{"compound": "Cs2AgAsCl6", "space_group": "P4/mmm", "system": "at p = 6 GPa", "method": "PBE", "calculated band gap E_g [eV]": 0.0}
{"compound": "Ge2Sn", "space_group": "P3m1", "system": "-2.25% biaxial strain in the (0001) plane, other dimensions held", "method": "PBE", "average DOS within approximately ±0.4 eV of the Fermi level [states/eV per atom]": 0.155, "average in-plane stress (tensile positive) [GPa]": -2.921}
{"compound": "RuO2 (ruthenium oxide)", "space_group": "I41/amd", "method": "MACE-MPA-0 (machine-learned potential)", "energy relative to the rutile phase [meV/atom]": 179.0}
{"compound": "Cs2Au2Br5F", "space_group": "Fmm2", "method": "PBEsol", "calculated minimum direct band gap [eV]": 1.049}
{"compound": "AuCu2AsSe4", "space_group": "P-42m", "method": "PBE", "mean atomic volume [Å^3/atom]": 24}
{"compound": "Tl2La2Sb2O", "space_group": "Imm2", "method": "PBE", "mean atomic volume [Å^3/atom]": 29}
{"compound": "NaMgF3", "space_group": "Pnma", "system": "+2.25% biaxial strain in the (001) plane, other dimensions held", "method": "PBEsol+D3(BJ)", "calculated band gap E_g [eV]": 6.7}
{"compound": "LiMgPt4", "space_group": "P-6", "system": "+3.6% biaxial strain in the (0001) plane", "method": "PW91", "average DOS within approximately ±0.2 eV of the Fermi level [states/eV per atom]": 0.552, "elastic strain energy [meV/atom]": 33.91, "average in-plane stress (tensile positive) [GPa]": 8.989}